DFT results

At the HISS level, Fe4CoSi (No. 123) shows a calculated band gap of 0.00 eV.

At the r²SCAN level, a neutral vacant titanium site (site 1 of 3) in Ti5ZnAl4 (No. 123) (40-atom supercell) shows an average outward displacement of the defect's nearest neighbors of -0.027 Å and a maximum change in position of a host atom of 0.099 Å.

At the HSE12s level, the TaMo (100) surface (No. 129) (9.6 Å thick) (remark: doubtful: it includes the strain energy of another functional's geometry) shows a surface energy per unit area of 3.62 J/m^2.

According to PET-OMat-S+D3(BJ) (machine-learned potential), Ca2SCl2 (No. 166) has an atomic volume of 25.3 Å³ per atom.